DFT results

HSE06 run on MgZnGe2As4 (I-4) finished: calculated band gap = 1.1 eV
r2SCAN run on In4Pt2Ba (Pnma, #62) finished: calculated band gap = 0.0 eV
r2SCAN run on Ir3CaGe2 (P6/mmm, #191) finished: calculated band gap = 0.0 eV
DD-RSH-CAM with spin-orbit coupling run on monoclinic indium orthovanadate (C2/m, #12) finished: calculated band gap = 6.3 eV
HSE06 run on Li3Sc(BO3)2 (P21/c) finished: calculated band gap = 6.7 eV
HSE06 run on HgGeTe (Pnma, #62) (remark: without spin-orbit coupling) finished: calculated band gap = 0.0 eV
DD-r²SCANH with spin-orbit coupling run on perovskite BiSrO3 finished: calculated band gap = 1.3 eV
r2SCAN run on V3Zn (Pm-3n) finished: calculated band gap = 0.0 eV
r2SCAN run on cryolite-type sodium hexahydroaluminate finished: calculated band gap = 3.5 eV
HSE06 run on ZnKP (P6_3/mmc, #194) finished: calculated band gap = 1.7 eV
HSE06 run on GaFe2AgTe4 (I-42m, #121) finished: calculated band gap = 1.9 eV
HSE06 run on In2LaBr5 (Pnma, #62) finished: calculated band gap = 3.0 eV